[TM] Au4Cu4Ge (I4/mmm): near-Fermi-level density of states (DOS, window half-width ≈ 0.4 eV) = 0.311 states/eV per atom